| formula | symmetry | method | result |
|---|---|---|---|
| N₂PS₂Y₆ | C2/m, monoclinic | DFT-r2SCAN | mean Bader charge (Y) 1.57 e; mean Bader charge (P) -2.03 e; mean Bader charge (N) -2.07 e; mean Bader charge (S) -1.61 e |
| BaCu₂Sb₂ | I4/mmm, tetragonal | DFT-r2SCAN | mean Bader charge (Ba) 1.28 e; mean Bader charge (Cu) -0.07 e; mean Bader charge (Sb) -0.57 e |
| LaPSc | P4/nmm, tetragonal | DFT-r2SCAN | mean Bader charge (La) 1.08 e; mean Bader charge (Sc) 1.17 e; mean Bader charge (P) -2.24 e |
| CaGa₄Rh | Pmma, orthorhombic | DFT-r2SCAN | mean Bader charge (Ca) 1.36 e; mean Bader charge (Rh) -1.15 e; mean Bader charge (Ga) -0.05 e |
| O₅RhScSr₂ | Cmc2₁, orthorhombic | DFT-r2SCAN | mean Bader charge (Sr) 1.58 e; mean Bader charge (Sc) 2.00 e; mean Bader charge (Rh) 1.20 e; mean Bader charge (O) -1.27 e |
| dimolybdenum carbide | Pnnm, orthorhombic | DFT-r2SCAN | mean Bader charge (Mo) 0.79 e; mean Bader charge (C) -1.58 e |
| Ge₃La₂Mn | Pmm2, orthorhombic | DFT-r2SCAN | mean Bader charge (La) 1.45 e; mean Bader charge (Mn) 0.07 e; mean Bader charge (Ge) -0.99 e |
| Sr4Sn2Bi5 | P2/m | r2SCAN+rVV10 | mean Bader charge (Sr) 1.38 e; mean Bader charge (Sn) -0.84 e; mean Bader charge (Bi) -0.77 e |
| As₃Ge₂Zn | Cc, monoclinic | DFT-r2SCAN | mean Bader charge (Zn) 0.57 e; mean Bader charge (Ge) 0.46 e; mean Bader charge (As) -0.49 e |
| C₅H₁₃N₃O₅ | P2₁, monoclinic | r2SCAN+rVV10 | mean Bader charge (C) 0.48 e; mean Bader charge (H) 0.26 e; mean Bader charge (O) -0.86 e; mean Bader charge (N) -0.49 e |
| BaCuNiSi | P6₃mc, hexagonal | DFT-r2SCAN | mean Bader charge (Ba) 1.16 e; mean Bader charge (Ni) -0.52 e; mean Bader charge (Cu) -0.33 e; mean Bader charge (Si) -0.31 e |
| Cs2CaCdI6 | P-3m1 | r2SCAN+rVV10 | mean Bader charge (Cs) 0.86 e; mean Bader charge (Ca) 1.49 e; mean Bader charge (Cd) 0.87 e; mean Bader charge (I) -0.68 e |